Simulation summary

- Al2PN (P-4m2, no. 115): LAK formation energy referenced to the F-43m phases of AlN and AlP 329.3 meV atom⁻¹